Calculated properties

Compound & Case & Method & Remark & Ga-Cl separation at the saddle point (bond formed in the reaction) [Å] & r(Cl-H) at the TS, bond broken [Å] & Lower bound on the barrier's imaginary frequency along the reaction coordinate at the transition state [cm^-1] \\
\hline
GaN(0001) with 3 Cl per 4 outermost Ga atoms & etch step *GaCl2 + HCl(g) → *GaCl2-Cl + H (on 1 N), where Cl is shared with Ga and Ga (HCl splitting its H-Cl bond), A = 1.05 nm² per surface cell & r2SCAN+rVV10 & the polar slab has an unscreened field; the saddle covers only a later part of the step & 2.60 & 1.51 & 933 \\